| Formula | Space group | Method | Result |
|---|---|---|---|
| Na$_2$NiO$_6$Pu | P2$_1$/c | r2SCAN+U | occupation n_3d per Ni atom 8.0; mean energy of the filled nickel 3d states measured from the valence band edge -3.45 eV; occupation n_6d per Pu atom 1.7; mean energy of the filled plutonium 6d states measured from the valence band edge -3.71 eV; occupation n_5f per Pu atom 4.8; mean energy of the filled plutonium 5f states measured from the valence band edge -2.28 eV |
| Sb$_4$Sc$_5$Se | Immm | DFT (r2SCAN) | occupation n_3d per Sc atom 1.8; Sc 3d-band center vs. E$_F$ (occupied states) -2.68 eV; occupation n_5s per Sb atom 1.6; Sb 5s-band center vs. E$_F$ (occupied states) -9.76 eV; occupation n_5p per Sb atom 4.0; Sb 5p-band center vs. E$_F$ (occupied states) -2.87 eV |
| SmPN$_3$ | C2/c | DFT (r2SCAN) | occupation n_5d per Sm atom 1.4; mean energy of the filled samarium 5d states measured from the valence band edge -3.00 eV; occupation n_3p per P atom 1.3; mean energy of the filled phosphorus 3p states measured from the valence band edge -6.35 eV; occupation n_2p per N atom 4.1; mean energy of the filled nitrogen 2p states measured from the valence band edge -3.29 eV |
| Zr2Ni14Si3 | R-3m | DFT (r2SCAN) | occupation n_4d per Zr atom 3.0; Zr 4d-band center vs. E$_F$ (occupied states) -2.67 eV; occupation n_3d per Ni atom 8.9; Ni 3d-band center vs. E$_F$ (occupied states) -2.08 eV; occupation n_3p per Si atom 3.2; Si 3p-band center vs. E$_F$ (occupied states) -4.95 eV |
| SbSe$_6$Tl$_5$ | C2/m | r2SCAN+rVV10 | occupation n_6s per Tl atom 1.6; Tl 6s-band center vs. E$_F$ (occupied states) -5.34 eV; occupation n_6p per Tl atom 1.2; occupation n_5s per Sb atom 1.9; Sb 5s-band center vs. E$_F$ (occupied states) -8.32 eV; occupation n_5p per Sb atom 2.4 |
| RbVBr3 | P-3c1 | r2SCAN+U+rVV10 | occupation n_4p per Rb atom 6.0; mean energy of the filled rubidium 4p states measured from the valence band edge -10.80 eV; occupation n_3d per V atom 3.7; mean energy of the filled vanadium 3d states measured from the valence band edge -0.92 eV; occupation n_4p per Br atom 5.6; mean energy of the filled bromine 4p states measured from the valence band edge -2.96 eV |
| SnSbO2Br | Cmcm | DFT (r2SCAN) | occupation n_5p per Sb atom 1.5; mean energy of the filled antimony 5p states measured from the valence band edge -4.40 eV; occupation n_2p per O atom 5.0; mean energy of the filled oxygen 2p states measured from the valence band edge -4.36 eV; occupation n_4p per Br atom 5.5; mean energy of the filled bromine 4p states measured from the valence band edge -2.29 eV |
| GeSbTi | P4/nmm | DFT (r2SCAN) | occupation n_5s per Sb atom 1.7; Sb 5s-band center vs. E$_F$ (occupied states) -9.26 eV; occupation n_5p per Sb atom 3.4; Sb 5p-band center vs. E$_F$ (occupied states) -2.96 eV |
| Y2Ti2Si2C | I4/mmm | DFT (r2SCAN) | occupation n_4d per Y atom 2.1; Y 4d-band center vs. E$_F$ (occupied states) -2.53 eV; occupation n_3d per Ti atom 2.8; Ti 3d-band center vs. E$_F$ (occupied states) -2.57 eV; occupation n_3p per Si atom 3.2; Si 3p-band center vs. E$_F$ (occupied states) -2.58 eV |
| CaNi$_2$O$_6$Ru | R3 | r2SCAN+U | occupation n_3d per Ni atom 8.1; mean energy of the filled nickel 3d states measured from the valence band edge -3.24 eV; occupation n_4d per Ru atom 5.5; mean energy of the filled ruthenium 4d states measured from the valence band edge -4.08 eV; occupation n_2p per O atom 5.0; mean energy of the filled oxygen 2p states measured from the valence band edge -3.15 eV |
| GaMgMoO$_4$ | Imma | r2SCAN+U | occupation n_4s per Ga atom 0.5; mean energy of the filled gallium 4s states measured from the valence band edge -6.96 eV; occupation n_4p per Ga atom 0.8; mean energy of the filled gallium 4p states measured from the valence band edge -4.97 eV; occupation n_4d per Mo atom 4.1; mean energy of the filled molybdenum 4d states measured from the valence band edge -2.83 eV |
| VW4Mo | C2/m | DFT (r2SCAN) | occupation n_3d per V atom 3.9; V 3d-band center vs. E$_F$ (occupied states) -1.93 eV; occupation n_5d per W atom 4.9; W 5d-band center vs. E$_F$ (occupied states) -2.87 eV; occupation n_4d per Mo atom 5.2; Mo 4d-band center vs. E$_F$ (occupied states) -2.99 eV |